compound & space group & method & lattice parameter along the a axis [Å] & unit-cell edge length c [Å] & theoretical density [g/cm3] & ⟨d$_{NN}$⟩ [Å] & shortest center-to-vertex distance in the Na coordination polyhedron [Å] & first-shell Na bond distance (max.) [Å] \\
\hline
Na$_{4}$BaN$_{2}$ & I4$_{1}$/amd & DFT-PBE & 4.572 & 29.99 & 2.726 & 2.467 & 2.287 & 2.646 \\